wurtzstannite copper zinc silicon selenide, Pb substitutional on Cu (PbCu), site fraction 1/8 | HSE06 | calculated widest band gap in the vicinity of the Fermi level 1.448 eV | calculated occupied-unoccupied gap 0.000 eV; vs lab value: undoped Cu2ZnSiSe4 (wurtz-stannite, Pmn21): band gap = 2.2 eV (indirect, E parallel to c, extrapolated to 0 K)
Pd2Al (Pnma), (100) surface, 5.4 Å film | WC | work function 4.29 eV